Computed values

## monoclinic HfO2 (P21/c), C on O's site next to C on O's site, charge -1, at a 4-fold site of O and a 3-fold site of O, C1 symmetry
HSE06 at r²SCAN's lattice results
d(C–C) at the defect: 1.471 angstrom